DFT results

According to PBEsol ΔSCF on r2SCAN+rVV10 geometries, a C atom (in a molecule with no bond to the surface; bonded to 3 H and N; one of 4 alike) of intact adsorbed Mo(NtBu)2(NMe2)2 on hydroxylated α-Al2O3(0001) (15.3 bridging OH/nm²) (coverage 0.73 per nm²) (remark: not checked against measurements) has a C 1s core-level BE shift referenced to C bonded to 3 H and N in the isolated Mo(NtBu)2(NMe2)2 precursor of -0.92 eV.
At the DFT (PBEsol) level, the band of the rock of CH3 bonded to Ga (2 modes per cell) at the reacting site after the step O-GaMe2* + H2O → O-GaMe(OH)* + CH4 (earlier: GaMe3 binds at O-H and loses Me as CH4) on a-InGaZnO4 (6.9 OH/nm²) (1.2 nm² cell) (remark: not checked against measurements; one small patch, and a learned potential made the glass; the product may have lower forms; rough, from few k-points) shows a total in-plane IR intensity per cell (both components added) of 63 km/mol.
According to RPBE, a threefold-coordinated N with a dangling bond (bonded to three Ga) near the Al2SiO5/GaN(0001) interface (1.1 Å into the GaN from interface 2, the N face, (000-1), of GaN against Al2SiO5, total charge 0, reaction: N• + H2 → N-H + H) (remark: one path at one site in one model; not checked against measurements) has an energy of the separated products relative to the separated reactants of 0.00 eV.
At the PBE0-D3(BJ) on r2SCAN+rVV10 geometries level, the reaction Si-O + H2 → Si-H + H-O of one molecule with one Si-O bond in low-density non-crystalline SiO2 (mean over 3 typical bonds) (remark: barely checked against measurements; the glass is a bond-switching model; probably about 0.2 eV too low, to judge by coupled cluster on molecules; at some sites the attacked bond doesn't fully break) shows a transition-state energy relative to the gas-phase molecule and pristine glass of 2.50 eV and an activation energy relative to the molecule's lowest-energy state next to the bond of 2.60 eV.
At the PBEsol on rescaled r2SCAN geometries level, an unsupported 1.11-nm-thick nanosheet with (10-11) faces, made of titanium [P63/mmc] (10 atomic layers, both faces Ti-terminated and cut 0.37 Å above the next layer, 300 K, current along [11-2-3]) (remark: not checked against measurements; functionals differ widely on its moments) shows a conductance per unit width in the ballistic limit of 4.25 G₀/nm, a specific ballistic conductance Gb/A of 0.299 ×10¹⁵ S/m², a (G_bal/A)/(G_bal/A)_bulk of 0.419, a conductivity relative to bulk at the same constant relaxation time of 0.140 and a percentage of ballistic conductance from the spin channel that dominates transport of 50 %.
At the r2SCAN ΔSCF on r2SCAN+rVV10 geometries level, a C atom (bonded to O and Mo, and to O and 2 Cu of the surface) of intact adsorbed Mo(CO)6 on clean Cu2O(111) (coverage 0.81 per nm²) (remark: not checked against measurements; another termination may be more stable; the surface is metastable, as it has a lower form; partly dissociated, with a bond stretched by over 18%; includes a rearrangement of the slab; a bond of the surface opens) shows an initial-state part of the C 1s shift (relative to C bonded to O and Mo in gaseous hexacarbonylmolybdenum) of 1.18 eV.
At the r2SCAN on HSE06 geometries level, a Li atom occupying a Mg lattice site in rock-salt magnesium oxide (charge 0, spin 1/2, about C4v symmetry, nucleus: O with 6 Mg at 2.08 to 2.14 Å, 2.94 Å from the atom with the most spin, mean of 4 alike) (remark: HSE06, which gave the structure, may spread the hole too far; in a test radical the isotropic part was over 25% off the all-electron value) shows a ¹⁷O isotropic hyperfine coupling constant of -3.91 MHz and an anisotropic ¹⁷O hyperfine coupling constant b (A∥ = a + 2b) of -6.26 MHz.
According to DFT (PBEsol), a kink in the A-type step on the (111) surface of nickel [Fm-3m] (unreconstructed, from the vicinal (659) surface with kinks 8.6 Å apart and terraces 8.1 Å wide) (remark: the same calculation in r2SCAN+rVV10 missed its lab check) has a kink energy of 188 meV, an estimated mean separation of thermally excited kinks (25 °C, independent-kink approximation) of 180 nm, an estimated mean separation of thermally excited kinks (200 °C, independent-kink approximation) of 12 nm and an estimated mean separation of thermally excited kinks (400 °C, independent-kink approximation) of 3.3 nm.
According to TASK, O on N's site with added H near the interface of Si3N4 on the polar faces of GaN (6.0 Å into the GaN from interface 2, the N face, (000-1), of GaN against Si3N4) (remark: one site in one model; shallow levels aren't counted) has a thermodynamically stable charge state for EF at the GaN valence band maximum of 2 e and an equilibrium charge state with EF at the conduction band edge of GaN of 0.00 e.
According to HSE06 on r2SCAN geometries, a metal with a share of the trapped electrons at an O vacancy (charge 0) in amorphous In-Zn oxide (In:Zn = 1:3) (remark: such values missed their lab check, which had only other elements; a learned potential made the glass; most sites may ionize in a larger cell; some sites include a lasting rearrangement of the glass) has a mean abs(C_Q) of ¹¹⁵In over 23 sites where the atom is In of 224 MHz, a smallest absolute ¹¹⁵In quadrupole coupling constant C_Q among 23 sites where the atom is In of 117 MHz, a ¹¹⁵In C_Q magnitude (max. of 23 In sites) of 311 MHz, a variability (1 SD) in the magnitude of the ¹¹⁵In QCC (C_Q) across 23 In-occupied sites of 55 MHz, a site-averaged magnitude of C_Q for ¹¹⁵In coordinated to 3 O (3 sites) of 284 MHz and a site-averaged magnitude of C_Q for ¹¹⁵In coordinated to 4 O (15 sites) of 211 MHz.
According to r2SCAN+rVV10, one Ar atom in Ta3N5 in the amorphous state (remark: not checked against measurements; a learned potential made the glass; in some cells a lower path may be missing, or what the saddle joins is unconfirmed, or the barrier is only a lower bound for its path, or counted from a lower form of the glass) has a diffusion energy barrier ΔE_diff (top of the easiest pathway through the glass, with the lowest-energy site as zero), median value for 5 cells of 4.73 eV and a zero-point-corrected migration barrier (maximum along the most favorable pathway through the glass, referenced to the deepest site, median of 5 simulation cells) of 4.74 eV.
At the PBE0-D3(BJ)//ωB97X-D3(BJ) level, the ligand redistribution Hf(CH3O)4(g) + Zn(C2H5)2(g) → Hf(C2H5)(CH3O)3(g) + Zn(C2H5)(CH3O)(g) (remark: not checked against measurements) shows a molar reaction enthalpy ΔrH at T = 298 K of 105.0 kJ/mol.